Computed values

Calculations on a suspended 0.57 nm diameter [10-10]-oriented nanowire of tantalum(III) nitride [P-6m2] (alternative non-magnetic configuration, one 12-atom Ta₆N₆ unit per period) with DFT (r2SCAN) (remark: not relaxed again in its lowest spin state; the magnetic state may be spurious) yield an energy per 12-atom cell above the magnetic state with local moments of up to 0.09 μB totaling 0.01 μB of 0.011 eV.